formula & space group & case & functional & remark & result \\
\hline
ZrN & Fm-3m & randomly placed C atoms on N sites, 5.8 per 100 lattice sites, or 12% of the N sites, atoms at rest, averaged over directions & LDA + Kubo-Greenwood on PBEsol geometries & not checked against measurements & residual resistivity ρ$_{0}$ 3.3 μΩ·cm; residual resistivity per unit defect concentration 0.57 μΩ cm per % of sites \\
intermetallic PtAl & P2$_{1}$3 & site-exchange disorder, LRO parameter 0.75, ordered = 1, random = 0, no phonons, orientation-averaged & PBEsol + Kubo-Greenwood & not checked against measurements; the host has few or slow carriers, so it may be off severalfold; spin-orbit coupling, which is left out, would probably raise it & residual resistivity ρ$_{0}$ 147 μΩ·cm \\
Co & P63/mmc & randomly placed P atoms on Co sites, 3.1 per 100 lattice sites, begun with parallel moments, atoms at rest, averaged over directions, two spin channels in parallel & PBEsol + Kubo-Greenwood & not checked against measurements; spin mixing could raise it & residual resistivity ρ$_{0}$ 25.8 μΩ·cm; residual resistivity per unit defect concentration 8.3 μΩ cm per % of sites \\
Ir & Fm$\bar{3}$m & C atoms randomly occupying interstitial sites, defect-to-lattice-site ratio 2.9:100, frozen ions, orientationally averaged & LDA + Kubo-Greenwood on PBEsol geometries & not checked against measurements; spin-orbit coupling, which is left out, would probably raise it & residual resistivity ρ$_{0}$ 6.2 μΩ·cm; residual resistivity per unit defect concentration 2.1 μΩ cm per % of sites \\